crystal & symmetry & theory & remark & hole conductivity effective mass (directional harmonic mean) [m0] \\
\hline
cubic CsRbCd2F6 & Fm-3m & PBE+SOC & doubtful & 0.998 \\